{"compound": "(101) face of low cristobalite (SiO2) bearing 4.9 F atoms per nm²", "system": "etch step (*O)3SiF + HF(g) + H2O(g) → (*O)2SiF2 + *OH + H2O(g) (HF breaking the Si-O back bond, with H2O as the proton's relay), supercell cross-section 1.63 nm²", "method": "HSE06-D3(BJ)//r2SCAN+rVV10 with a ωB97M-V cluster correction", "remark": "not checked against measurements; a better way to the gas may need less", "desorption energy of the gaseous product [eV]": 0.57}